Simulation summary

ordered CdSe0.75S0.25 (No. 215) | PBEsol+D3 | energy of mixing from CdS and CdSe in the F-43m structure: 3.631 meV/atom